Relaxed structures from a DFT study of these cases:
- an N vacancy with added H near the interface of Al2O3 on Al0.25Ga0.75N(0001)
- an N vacancy near the interface of Al2O3 on Al0.25Ga0.75N(0001)

They can include metastable forms and reference structures, such as a clean host or a free molecule. Learned potentials proposed many of the starting structures, and made any amorphous part.

A periodic cell (Al71Ga56H5N74O79, charge -2), relaxed in r2SCAN:
285
Lattice="11.4785 0 0 -0.4415 11.47 0 -0.3357 -0.4538 23.5157" pbc="T T T"
N 3.502 0.887 0.006
N 5.591 3.178 0.015
N 7.862 5.494 0.047
N 0.807 10.092 0.048
N 8.739 2.397 0.133
N 2.534 3.997 0.112
N 10.969 4.792 0.107
N 0.37 1.679 0.179
N 4.73 6.291 0.161
N 6.938 8.594 0.168
N 3.959 9.333 0.234
N 6.55 0.162 0.292
N 1.751 7.077 0.257
N 10.061 7.839 0.306
N 9.125 10.921 0.305
Al 5.189 1.454 0.715
Ga 2.193 2.176 0.723
Ga 10.494 3 0.746
Ga 7.366 3.716 0.678
Ga 4.333 4.469 0.747
Ga 1.238 5.253 0.812
Ga 9.59 5.998 0.807
Ga 6.551 6.76 0.765
Al 3.505 7.568 0.824
Ga 0.373 8.347 0.843
Al 5.679 9.831 0.843
Ga 2.576 10.62 0.751
Ga 10.967 11.337 0.798
Al 8.299 0.716 0.866
Ga 8.685 9.087 0.887
N 5.195 1.376 2.645
N 8.266 0.666 2.734
N 2.174 2.152 2.683
N 10.541 2.954 2.689
N 7.421 3.712 2.659
N 4.331 4.476 2.697
N 6.541 6.776 2.713
N 3.417 7.536 2.707
N 5.683 9.869 2.718
N 2.571 10.649 2.699
N 10.971 11.355 2.731
N 1.261 5.287 2.752
N 9.633 5.996 2.75
N 0.417 8.285 2.776
N 8.749 9.069 2.795
Al 6.53 0.158 3.318
Al 3.465 0.912 3.325
Ga 8.757 2.459 3.343
Ga 5.658 3.183 3.302
Ga 3.89 9.34 3.334
Ga 0.391 1.679 3.36
Ga 2.571 3.953 3.35
Ga 10.973 4.728 3.387
Ga 7.852 5.483 3.356
Ga 4.77 6.262 3.353
Al 1.707 7.025 3.379
Ga 10.094 7.787 3.385
Ga 6.974 8.555 3.396
Ga 0.83 10.095 3.392
Ga 9.189 10.869 3.385
N 6.57 0.126 5.196
N 3.44 0.86 5.217
N 5.675 3.195 5.237
N 0.349 1.69 5.303
N 8.817 2.452 5.284
N 2.572 3.935 5.288
N 10.959 4.677 5.334
N 7.842 5.509 5.298
N 4.819 6.277 5.3
N 1.695 7.001 5.269
N 10.069 7.802 5.326
N 7.024 8.513 5.334
N 3.87 9.347 5.265
N 0.859 10.092 5.322
N 9.214 10.795 5.32
Ga 8.331 0.646 5.897
Ga 5.224 1.392 5.855
Al 10.539 2.924 5.949
Ga 7.438 3.694 5.919
Ga 4.344 4.462 5.907
Ga 9.633 5.99 5.934
Al 6.556 6.761 5.913
Ga 3.459 7.551 5.932
Al 8.765 9.047 5.928
Ga 5.66 9.82 5.898
Al 2.591 10.601 5.918
Ga -0.049 -0.116 5.966
Ga 2.147 2.139 5.984
Ga 1.262 5.214 5.972
Ga 0.385 8.297 5.954
N 5.28 1.389 7.744
N 8.376 0.666 7.826
N 10.533 2.871 7.843
N 4.294 4.429 7.837
N 6.56 6.738 7.792
N 8.784 9.045 7.815
N 5.619 9.794 7.824
N 2.612 10.535 7.779
N -0.007 -0.097 7.906
N 2.116 2.149 7.929
N 7.469 3.652 7.859
N 1.292 5.172 7.936
N 9.642 5.97 7.87
N 3.467 7.574 7.873
N 0.384 8.276 7.894
Ga 6.593 0.118 8.419
Ga 5.649 3.143 8.449
Ga 4.777 6.235 8.434
Ga 6.99 8.549 8.441
Al 8.784 2.405 8.456
Al 2.6 3.872 8.535
Ga 10.943 4.674 8.513
Ga 7.862 5.459 8.49
Ga 1.716 7.005 8.531
Ga 10.095 7.753 8.518
Al 3.88 9.346 8.5
Ga 9.25 10.836 8.489
Al 0.377 1.649 8.563
Ga 0.886 10.073 8.551
Ga 3.555 0.823 8.66
N 6.674 0.024 10.315
N 8.756 2.43 10.339
N 4.765 6.207 10.343
N 5.562 3.116 10.383
N 2.641 3.875 10.433
N 7.818 5.435 10.444
N 6.973 8.57 10.371
N 3.869 9.404 10.398
N 9.278 10.801 10.423
N 0.197 1.664 10.465
N 10.89 4.662 10.477
N 1.713 6.984 10.498
N 10.098 7.71 10.466
N 0.925 10.047 10.512
Ga 5.069 1.115 10.856
Ga 7.336 3.595 10.921
Ga 1.27 5.127 10.905
Al 5.647 9.832 10.947
Ga 8.348 0.607 11.018
Al 10.431 2.907 11.033
Al 4.364 4.452 10.985
Ga 6.502 6.762 10.977
Ga 3.511 7.572 11.018
Ga 8.769 9.05 10.981
Ga -0.008 -0.183 11.145
Ga 0.393 8.261 11.135
Ga 2.072 1.929 11.243
Ga 9.555 5.952 11.166
Al 2.587 10.88 11.191
H 8.431 0.677 12.561
O 4.781 4.784 12.716
O 1.069 5.097 12.741
O 5.438 9.752 12.703
H 4.386 1.562 12.757
O 7.231 3.287 12.793
O 6.622 7.225 12.754
O 3.857 7.348 12.829
O 9.061 8.944 12.826
O 10.307 3.042 12.876
O 9.052 6.075 13.035
O -0.25 10.759 12.979
O 1.648 2.568 13.069
O 0.205 7.939 13.079
O 2.585 10.749 13.06
O 4.302 2.31 13.426
Al 8.171 7.616 13.55
Al 8.703 2.849 13.717
Al 5.606 3.486 13.666
Al 0.387 3.679 13.683
Al 5.305 8.157 13.679
Al 4.262 10.648 13.696
Al 0.779 6.445 13.813
Al 3.925 5.875 13.935
Al 10.574 9.278 13.898
Al 1.568 -0.208 14.187
Al 2.79 2.612 14.447
O 8.554 1.322 14.662
O -0.362 5.255 14.678
O 2.299 6.301 14.723
O 5.422 0.39 14.779
Al 9.298 5.675 14.825
O 6.971 8.512 14.753
O 4.292 9.275 14.833
O 3.908 4.143 14.944
O 0.291 0.884 14.984
O 5.08 6.735 14.971
O 9.608 7.555 15.019
O 8.922 3.93 15.058
O 9.419 10.211 15.098
O 2.828 0.93 15.223
O 6.462 3.001 15.186
O 0.71 9.775 15.164
Al 10.059 0.473 15.251
Al 6.9 1.115 15.418
O 1.166 3.331 15.389
O 7.516 5.863 15.574
Al 7.952 9.551 15.822
Al 6.482 7.238 16.023
Al 7.43 4.164 16.214
Al 4.369 0.82 16.286
Al -0.124 4.844 16.433
O 7.186 11.01 16.381
Al 0.562 1.91 16.503
Al 2.311 6.462 16.472
Al 4.023 9.077 16.512
Al 4.343 4.099 16.651
O 10.282 1.26 16.798
O 9.734 5.705 16.845
O 2.483 8.2 16.763
Al 0.969 9.223 16.788
Al 9.633 7.509 16.9
O 6.047 1.33 17.028
O 0.707 6.23 16.99
O 7.976 8.208 17
O 3.812 2.455 17.081
O 5.285 7.988 17.232
O 5.925 4.561 17.331
O 10.795 8.818 17.314
O 3.89 10.704 17.262
O 3.249 5.3 17.413
O -0.212 3.405 17.458
O 8.456 3.725 17.677
Al 7.098 0.301 17.897
Al 9.558 2.39 17.916
O 1.486 1.376 18.001
O 1.555 9.873 18.398
O 8.428 1.117 18.625
Al 9.067 5.269 18.566
Al 3.277 2.302 18.77
O 9.712 7.144 18.875
Al 5.046 7.619 18.948
Al 10.26 9.236 18.983
Al 1.501 -0.024 19.119
O 5.862 10.714 19.067
O 2.095 3.638 19.188
Al 5.888 4.596 19.153
O 8.663 10.051 19.203
Al 4.04 10.608 19.168
O -0.651 10.959 19.194
Al 0.274 3.361 19.285
Al 2.901 5.28 19.281
O 3.724 8.765 19.275
O 3.391 0.59 19.44
O 10.51 2.097 19.437
O 10.672 4.858 19.426
O 4.641 5.971 19.422
O 1.679 6.611 19.412
Al 9.807 0.412 19.528
O 4.781 3.215 19.543
Al 1.93 8.414 19.528
O 7.552 5.149 19.609
Al -0.182 6.595 19.668
Al 7.084 9.628 19.701
O 6.494 8.027 19.793
O 0.108 8.459 19.953
O 1.571 -0.3 21.023
O 6.721 2.008 21.202
O 0.539 3.509 21.19
O 3.019 5.049 21.189
O 3.966 10.569 21.17
O 9.287 0.541 21.266
O 2.041 8.632 21.345
O 3.4 2.219 21.436
Al 5.225 2.849 21.428
O 5.806 4.682 21.392
O 10.808 6.275 21.43
O 8.951 3.771 21.462
Al 7.61 5.059 21.528
O 7.216 9.702 21.476
Al 3.177 0.402 21.554
O 8.02 6.862 21.599
O 4.824 7.595 21.595
O 10.008 9.205 21.603
Al 0.466 9.545 21.624
Al 10.606 4.457 21.72
Al 6.627 8.011 21.744
Al 8.338 2.047 21.758
Al 2.226 3.557 21.753
Al 4.473 5.836 21.797
Al 3.67 8.956 21.886
Al 9.636 7.462 21.999
Al 8.738 10.407 22.004
H 0.033 1.202 22.673
H 6.245 -0.31 22.782
H 1.377 6.635 22.752

A periodic cell (Al71Ga56H5N74O79, charge -2), relaxed in r2SCAN:
285
Lattice="11.4785 0 0 -0.4415 11.47 0 -0.3357 -0.4538 23.5157" pbc="T T T"
N 3.49 0.886 0.001
N 5.579 3.177 0.016
N 0.795 10.092 0.042
N 8.721 2.399 0.135
N 2.525 3.999 0.111
N 10.947 4.801 0.099
N 7.843 5.497 0.052
N 0.353 1.682 0.172
N 4.714 6.292 0.176
N 6.923 8.592 0.168
N 3.95 9.332 0.234
N 6.537 0.163 0.291
N 1.738 7.081 0.255
N 10.04 7.846 0.313
N 9.107 10.92 0.309
Al 5.176 1.455 0.714
Ga 2.179 2.177 0.715
Ga 10.476 3.008 0.735
Ga 7.349 3.72 0.682
Ga 2.564 10.621 0.746
Ga 4.322 4.466 0.751
Ga 1.219 5.255 0.798
Ga 9.571 6.001 0.807
Ga 6.537 6.762 0.772
Al 3.49 7.571 0.827
Ga 0.357 8.348 0.839
Al 5.668 9.834 0.845
Ga 10.951 11.339 0.79
Al 8.283 0.719 0.867
Ga 8.666 9.089 0.893
N 5.179 1.379 2.644
N 8.247 0.671 2.736
N 2.158 2.156 2.675
N 10.521 2.961 2.679
N 7.402 3.716 2.664
N 4.321 4.477 2.699
N 1.244 5.293 2.74
N 6.526 6.782 2.719
N 3.403 7.541 2.708
N 5.67 9.876 2.72
N 2.558 10.652 2.694
N 10.953 11.357 2.721
N 9.615 6.001 2.75
N 0.401 8.289 2.771
N 8.731 9.074 2.8
Al 6.511 0.165 3.324
Al 3.45 0.916 3.319
Ga 0.371 1.684 3.34
Ga 8.74 2.464 3.342
Ga 5.642 3.18 3.31
Ga 2.556 3.962 3.335
Ga 3.878 9.345 3.331
Ga 10.958 4.734 3.375
Ga 7.836 5.486 3.358
Ga 4.755 6.264 3.352
Al 1.691 7.03 3.372
Ga 10.078 7.792 3.382
Ga 6.957 8.562 3.4
Ga 0.814 10.099 3.38
Ga 9.171 10.876 3.382
N 6.546 0.139 5.206
N 3.421 0.867 5.212
N 5.656 3.187 5.249
N 0.322 1.696 5.278
N 8.796 2.457 5.284
N 2.561 3.954 5.269
N 10.946 4.686 5.322
N 7.825 5.512 5.302
N 4.807 6.279 5.298
N 1.681 7.01 5.262
N 10.055 7.81 5.323
N 7.007 8.523 5.338
N 3.862 9.351 5.262
N 0.842 10.098 5.308
N 9.192 10.804 5.318
Ga -0.065 -0.11 5.946
Ga 8.308 0.652 5.904
Ga 5.194 1.39 5.887
Ga 2.119 2.159 5.942
Al 10.521 2.934 5.93
Ga 7.417 3.696 5.925
Ga 4.333 4.464 5.904
Ga 9.621 5.997 5.925
Al 6.541 6.769 5.91
Ga 3.447 7.556 5.922
Ga 0.371 8.306 5.945
Al 8.751 9.055 5.924
Ga 5.648 9.834 5.908
Al 2.575 10.603 5.903
Ga 1.247 5.224 5.958
N 8.348 0.672 7.836
N 5.223 1.376 7.791
N 10.511 2.89 7.822
N 4.289 4.428 7.836
N 6.548 6.75 7.788
N 8.774 9.054 7.81
N 5.614 9.814 7.836
N 2.602 10.523 7.755
N -0.02 -0.089 7.883
N 2.063 2.198 7.865
N 7.444 3.652 7.869
N 1.28 5.191 7.924
N 9.633 5.979 7.862
N 3.462 7.573 7.862
N 0.374 8.288 7.887
Al 8.778 2.411 8.444
Ga 4.769 6.234 8.427
Ga 6.981 8.562 8.438
Ga 6.564 0.139 8.478
Al 0.351 1.663 8.515
Ga 5.625 3.127 8.476
Al 2.586 3.891 8.503
Ga 10.936 4.686 8.502
Ga 7.851 5.469 8.472
Ga 1.708 7.018 8.517
Ga 10.087 7.763 8.505
Al 3.876 9.344 8.483
Ga 0.882 10.087 8.537
Ga 9.241 10.846 8.479
Ga 3.45 0.838 8.651
N 8.799 2.441 10.322
N 4.767 6.192 10.337
N 6.686 0.061 10.381
N 0.215 1.665 10.421
N 5.575 3.093 10.417
N 2.651 3.878 10.412
N 7.822 5.454 10.421
N 6.973 8.584 10.367
N 3.889 9.372 10.376
N 9.307 10.808 10.412
N 10.902 4.683 10.477
N 1.714 6.988 10.485
N 10.106 7.729 10.455
N 0.962 10.066 10.501
Ga 7.376 3.604 10.871
Ga 1.28 5.135 10.894
Ga 8.388 0.621 11.017
Ga 2.168 1.858 10.997
Al 10.472 2.921 11.02
Al 4.383 4.439 10.994
Ga 6.498 6.772 10.96
Ga 3.517 7.556 11.004
Ga 8.771 9.066 10.959
Al 5.646 9.851 10.956
Ga 0.023 -0.183 11.135
Ga 5.04 1.14 11.085
Ga 0.406 8.282 11.11
Ga 9.552 5.977 11.151
Al 2.687 10.833 11.168
H 8.534 0.708 12.554
O 7.381 3.348 12.741
O 4.831 4.793 12.725
O 6.575 7.239 12.739
O 5.422 9.746 12.709
O 1.17 5.11 12.752
O 3.818 7.327 12.828
O 9.03 8.966 12.81
O 10.39 3.081 12.874
O 9.014 6.125 13.01
O -0.243 10.74 12.99
O 2.591 10.665 13.037
O 4.625 2.216 13.075
O 0.218 7.969 13.051
O 1.619 2.562 13.356
Al 5.76 3.45 13.535
Al 8.116 7.647 13.52
Al 8.79 2.883 13.719
Al 5.26 8.156 13.677
Al 4.268 10.671 13.704
H 1.089 1.85 13.839
Al 0.342 3.863 13.768
Al 0.851 6.51 13.788
Al 3.936 5.846 13.927
Al 10.531 9.244 13.885
Al 3.261 2.405 14.125
Al 1.188 11.119 14.17
O 8.633 1.344 14.641
O -0.374 5.448 14.621
O 2.327 6.273 14.75
O 6.956 8.523 14.749
O 5.503 0.365 14.787
Al 9.294 5.745 14.793
O 4.262 9.275 14.836
O 3.874 3.992 14.895
O 0.41 0.893 14.957
O 5.073 6.721 14.965
O 9.58 7.624 15.012
O 2.998 0.897 15.088
O 6.545 2.994 15.115
O 8.996 3.981 15.05
O 9.452 10.23 15.089
Al 10.131 0.485 15.216
O 0.744 9.725 15.192
Al 6.971 1.12 15.397
O 0.705 3.462 15.489
O 7.515 5.871 15.548
Al 7.98 9.547 15.806
Al 6.477 7.241 16.012
Al 7.454 4.168 16.19
Al 4.445 0.791 16.298
Al -0.184 4.798 16.415
O 7.236 11.018 16.369
Al 0.523 1.977 16.547
Al 2.276 6.41 16.5
Al 4.009 9.051 16.516
Al 4.313 4.024 16.61
O 10.31 1.292 16.759
O 2.479 8.152 16.795
Al 0.972 9.184 16.819
O 9.704 5.719 16.853
Al 9.623 7.513 16.912
O 6.105 1.344 17.008
O 0.674 6.175 17.014
O 7.968 8.214 17
O 3.828 2.386 17.098
O 5.283 7.975 17.226
O 5.907 4.517 17.273
O 10.789 8.813 17.324
O 3.906 10.687 17.264
O 3.227 5.221 17.393
O -0.276 3.431 17.612
O 8.453 3.711 17.67
Al 7.131 0.293 17.884
Al 9.587 2.393 17.944
O 1.491 1.358 17.969
O 1.563 9.861 18.403
O 8.461 1.103 18.614
Al 9.051 5.262 18.576
Al 3.268 2.283 18.777
O 9.709 7.152 18.89
Al 5.045 7.606 18.942
Al 10.25 9.22 18.997
Al 1.495 -0.033 19.108
Al 5.872 4.58 19.095
O 5.87 10.719 19.056
O 2.079 3.608 19.223
O 8.657 10.041 19.22
Al 4.046 10.6 19.174
O -0.655 10.944 19.185
Al 2.899 5.25 19.279
O 3.73 8.758 19.277
O 3.382 0.574 19.443
Al 0.243 3.366 19.36
O 4.634 5.953 19.377
O 1.678 6.594 19.414
O 10.515 2.061 19.497
O 4.77 3.214 19.536
O 10.612 4.862 19.533
Al 1.937 8.399 19.535
Al 9.807 0.393 19.554
O 7.52 5.143 19.592
Al -0.189 6.598 19.689
Al 7.074 9.621 19.704
O 6.486 8.02 19.792
O 0.113 8.458 19.958
O 1.564 -0.305 21.018
O 6.704 2.003 21.196
O 0.526 3.522 21.225
O 3.02 5.045 21.188
O 3.968 10.563 21.169
O 9.258 0.529 21.279
O 2.041 8.627 21.347
O 3.396 2.215 21.433
Al 5.215 2.853 21.424
O 5.786 4.681 21.409
Al 3.171 0.397 21.548
O 8.921 3.773 21.469
Al 7.582 5.054 21.527
O 10.823 6.311 21.462
O 7.197 9.693 21.48
O 8.011 6.854 21.596
O 4.814 7.581 21.591
O 9.994 9.208 21.599
Al 0.461 9.54 21.62
Al 10.578 4.485 21.702
Al 6.615 8.001 21.744
Al 8.319 2.045 21.761
Al 2.223 3.555 21.753
Al 4.461 5.828 21.821
Al 3.668 8.95 21.888
Al 9.62 7.47 22.007
Al 8.717 10.398 22.011
H 0.017 1.207 22.667
H 6.231 -0.309 22.782
H 1.362 6.645 22.75

A periodic cell (Al71Ga56H5N74O79, charge -2), relaxed in r2SCAN:
285
Lattice="11.4785 0 0 -0.4415 11.47 0 -0.3357 -0.4538 23.5157" pbc="T T T"
N 3.485 0.883 0.005
N 5.572 3.174 0.025
N 0.791 10.088 0.046
N 8.716 2.395 0.14
N 2.521 3.995 0.117
N 10.944 4.796 0.097
N 7.838 5.492 0.059
N 0.349 1.678 0.177
N 4.71 6.288 0.178
N 6.916 8.589 0.172
N 3.942 9.328 0.239
N 6.529 0.16 0.296
N 1.732 7.074 0.258
N 10.034 7.84 0.317
N 9.102 10.916 0.315
Al 5.168 1.452 0.718
Ga 2.175 2.173 0.718
Ga 10.471 3.004 0.737
Ga 7.343 3.714 0.685
Ga 2.557 10.617 0.748
Ga 4.316 4.463 0.757
Ga 1.214 5.247 0.8
Ga 9.567 5.994 0.805
Ga 6.53 6.758 0.774
Al 3.484 7.565 0.827
Ga 0.352 8.343 0.838
Al 5.66 9.83 0.847
Ga 10.946 11.335 0.792
Al 8.275 0.715 0.87
Ga 8.659 9.085 0.892
N 8.235 0.666 2.741
N 5.168 1.373 2.651
N 2.15 2.148 2.681
N 10.513 2.953 2.685
N 7.39 3.707 2.672
N 4.31 4.471 2.709
N 1.236 5.281 2.745
N 6.514 6.777 2.724
N 3.393 7.533 2.709
N 5.659 9.872 2.724
N 2.546 10.646 2.699
N 10.941 11.353 2.725
N 9.604 5.989 2.751
N 0.389 8.277 2.773
N 8.716 9.069 2.801
Al 6.498 0.161 3.331
Al 3.44 0.909 3.326
Ga 0.365 1.679 3.346
Ga 8.731 2.458 3.346
Ga 5.63 3.172 3.318
Ga 2.547 3.951 3.347
Ga 3.869 9.337 3.329
Ga 10.949 4.725 3.379
Ga 7.823 5.479 3.358
Ga 4.743 6.258 3.358
Al 1.683 7.018 3.369
Ga 10.061 7.782 3.373
Ga 6.943 8.557 3.403
Ga 0.799 10.091 3.375
Ga 9.157 10.87 3.38
N 6.528 0.136 5.216
N 3.408 0.854 5.222
N 0.318 1.691 5.288
N 8.787 2.45 5.292
N 5.641 3.178 5.261
N 2.549 3.934 5.287
N 10.934 4.674 5.328
N 7.804 5.505 5.303
N 4.789 6.273 5.308
N 1.671 6.992 5.259
N 10.025 7.795 5.313
N 6.985 8.52 5.343
N 3.849 9.341 5.26
N 0.813 10.082 5.303
N 9.171 10.798 5.319
Ga 11.39 -0.111 5.935
Ga 8.29 0.647 5.91
Ga 5.176 1.383 5.907
Al 10.513 2.923 5.942
Ga 7.405 3.689 5.925
Ga 4.319 4.459 5.915
Ga 9.601 5.981 5.919
Al 6.523 6.765 5.915
Ga 3.43 7.552 5.93
Ga 0.344 8.276 5.915
Al 8.729 9.047 5.921
Ga 5.627 9.833 5.916
Al 2.551 10.583 5.887
Ga 2.115 2.139 5.973
Ga 1.236 5.208 5.965
N 2.545 10.477 7.731
N 8.329 0.67 7.846
N 5.196 1.374 7.817
N 10.511 2.87 7.837
N 6.527 6.753 7.794
N 0.327 8.232 7.849
N 8.747 9.049 7.81
N -0.051 -0.088 7.877
N 2.075 2.163 7.91
N 7.435 3.646 7.869
N 4.276 4.431 7.852
N 1.27 5.169 7.934
N 9.607 5.952 7.854
N 3.439 7.577 7.875
N 5.585 9.826 7.852
Ga 4.747 6.244 8.439
Ga 6.951 8.568 8.443
Ga 0.804 10.035 8.425
Ga 6.546 0.15 8.496
Al 0.358 1.65 8.546
Al 8.768 2.409 8.452
Ga 5.619 3.134 8.469
Al 2.581 3.871 8.525
Ga 10.92 4.673 8.506
Ga 7.826 5.465 8.473
Ga 1.686 7.003 8.513
Ga 10.041 7.734 8.489
Al 3.84 9.358 8.498
Ga 9.216 10.84 8.479
Ga 3.427 0.76 8.69
N 8.794 2.452 10.331
N 4.737 6.238 10.349
N 6.701 0.108 10.413
N 5.604 3.165 10.415
N 2.652 3.878 10.434
N 7.787 5.469 10.422
N 10.004 7.675 10.438
N 6.935 8.62 10.372
N 3.836 9.454 10.395
N 0.7 9.878 10.388
N 9.309 10.803 10.412
N 0.227 1.67 10.467
N 10.887 4.676 10.476
N 1.688 6.988 10.486
H 1.696 9.821 10.621
Ga 7.396 3.64 10.907
Ga 1.27 5.131 10.904
Ga 8.417 0.63 11.033
Al 10.46 2.921 11.042
Al 4.379 4.484 11.008
Ga 6.476 6.802 10.975
Ga 3.486 7.616 11.028
Ga 8.738 9.07 10.973
Al 5.618 9.895 10.97
Ga 5.222 1.349 11.13
Ga 0.26 8.118 11.127
Ga 0.009 -0.17 11.157
Al 3.387 -0.124 11.217
Ga 2.08 2.006 11.232
Ga 9.51 5.938 11.166
H 8.568 0.715 12.568
O 4.843 4.82 12.725
O 1.115 5.102 12.74
O 6.609 7.277 12.746
O 5.412 9.79 12.724
O 7.39 3.37 12.773
O 3.838 7.359 12.833
O 9.071 8.971 12.811
O 10.406 3.042 12.882
O 9.017 6.108 13.016
O -0.205 10.776 12.968
O 2.639 10.834 13.01
O 4.72 2.216 13.093
O 1.799 2.617 13.142
O 0.202 7.939 13.059
Al 8.161 7.655 13.549
Al 5.764 3.503 13.61
Al 8.809 2.872 13.743
Al 0.473 3.685 13.723
Al 5.285 8.18 13.687
Al 0.812 6.457 13.811
Al 4.264 10.678 13.76
Al 3.946 5.873 13.926
Al 10.589 9.293 13.89
Al 3.272 2.409 14.079
Al 1.622 -0.197 14.18
O -0.377 5.41 14.649
O 8.636 1.331 14.654
O 2.329 6.254 14.735
O 5.514 0.364 14.823
Al 9.306 5.718 14.803
O 6.961 8.54 14.76
O 4.253 9.274 14.848
O 3.97 3.987 14.884
O 0.379 0.855 15.045
O 5.086 6.738 14.961
O 9.561 7.6 15.012
O 3.009 0.936 15.107
O 9.003 3.962 15.079
O 0.764 9.761 15.138
O 9.457 10.221 15.091
O 6.571 2.991 15.155
Al 10.123 0.477 15.271
Al 6.981 1.128 15.426
O 0.793 3.426 15.472
O 7.514 5.862 15.55
Al 7.987 9.551 15.823
Al 6.488 7.242 16.018
Al 7.471 4.169 16.217
Al 4.448 0.812 16.317
Al -0.156 4.771 16.384
O 7.26 11.025 16.4
Al 0.529 1.955 16.541
Al 2.278 6.41 16.49
Al 4.007 9.055 16.532
Al 4.333 4.028 16.618
O 10.287 1.287 16.809
O 2.47 8.157 16.774
Al 0.974 9.211 16.777
O 9.709 5.711 16.863
Al 9.629 7.501 16.905
O 6.111 1.346 17.036
O 0.686 6.149 17.013
O 7.973 8.209 17.007
O 3.841 2.399 17.117
O 5.284 7.975 17.23
O 5.919 4.526 17.293
O 10.799 8.81 17.297
O 3.909 10.695 17.272
O 3.245 5.234 17.386
O -0.267 3.425 17.593
O 8.453 3.716 17.7
Al 7.14 0.3 17.911
O 1.5 1.371 17.991
Al 9.585 2.402 17.969
O 1.559 9.867 18.382
Al 9.06 5.267 18.579
O 8.453 1.119 18.66
Al 3.265 2.285 18.784
O 9.719 7.162 18.889
Al 5.045 7.606 18.945
Al 10.257 9.219 18.975
Al 1.498 -0.033 19.107
Al 5.877 4.583 19.111
O 5.876 10.713 19.068
O 2.087 3.621 19.22
O 8.664 10.039 19.218
Al 4.054 10.604 19.18
O -0.652 10.945 19.179
Al 0.257 3.368 19.346
Al 2.9 5.26 19.274
O 3.728 8.762 19.269
O 4.635 5.955 19.389
O 1.682 6.603 19.41
O 3.389 0.574 19.455
O 10.527 2.069 19.508
O 10.621 4.862 19.533
Al 1.933 8.409 19.521
Al 9.817 0.398 19.56
O 4.775 3.214 19.551
O 7.526 5.152 19.605
Al -0.182 6.601 19.686
Al 7.084 9.615 19.706
O 6.486 8.017 19.798
O 0.114 8.466 19.952
O 1.564 -0.308 21.018
O 6.701 1.996 21.212
O 0.532 3.523 21.223
O 3.016 5.049 21.192
O 3.969 10.559 21.177
O 9.271 0.528 21.29
O 2.039 8.627 21.342
O 3.392 2.215 21.439
Al 5.213 2.851 21.424
O 5.788 4.681 21.415
Al 3.171 0.395 21.546
O 8.92 3.77 21.473
Al 7.584 5.054 21.53
O 10.825 6.312 21.461
O 7.204 9.688 21.482
O 8.01 6.854 21.606
O 4.812 7.582 21.596
O 9.999 9.205 21.61
Al 0.459 9.537 21.616
Al 10.581 4.481 21.692
Al 6.613 8 21.746
Al 8.32 2.041 21.763
Al 2.223 3.558 21.756
Al 4.459 5.828 21.819
Al 3.663 8.948 21.891
Al 9.621 7.468 22.009
Al 8.721 10.395 22.015
H 0.012 1.204 22.671
H 6.223 -0.311 22.787
H 1.356 6.635 22.753
